At the r2SCAN+rVV10 level, PbSnS2 in #166 shows a heat of formation of -0.55 eV/atom.

At the DFT (r2SCAN) level, Hf6FeAl2 in P-62m shows a largest atomic magnetic moment of 1.27 μ_B, a saturation magnetization of 0.00 T, an unsigned degree of spin polarisation at E_F of 0.00 % and an energy of the lowest non-ferromagnetic order relative to the ferromagnetic state of -20 meV per magnetic atom.

At the AFQMC on cohesion (against r2SCAN) level, ZrTiO4 in #13 shows an AFQMC correction to the cohesive energy of 0.01 eV/atom.

At the DFT (r2SCAN) level, ZrNbMoMn3 in P63mc shows an atomic volume of 15.8 A^3/atom.

At the r2SCAN+U+rVV10 level, FeReF7 in #47 shows a heat of formation of -2.24 eV/atom.

According to r2SCAN+rVV10, Ba2CuZrN3 in #51 has a heat of formation of -1.05 eV/atom.

According to DFT (r2SCAN), Ta3AgSi in C2 (remark: the magnetic order is undecided) has a magnetic moment of 0.02 μ_B/atom.

At the r2SCAN+rVV10 level, a (100)-oriented surface of CaMgAg2Bi2 in #11 shows a surface energy γ of 0.75 J m⁻².

According to r2SCAN+rVV10, La2AlSe5 in #14 has an atomic volume of 24.8 A^3/atom.

According to DFT (r2SCAN), V16Zn3Sn5 in #123 has a theoretical band-gap energy of 0.00 eV.

According to r2SCAN+rVV10, MoS3 in #1 has an atomic volume of 21.2 A^3/atom.

According to r2SCAN+rVV10, Cu5Se3 in P-3m1 has a crystal density of 6.79 g/cm3, an E_hull (compound itself excluded from the hull) of 38 meV per atom, an atomisation energy per atom of 3.73 eV/atom and a density of states at the Fermi energy of 0.47 per eV per atom.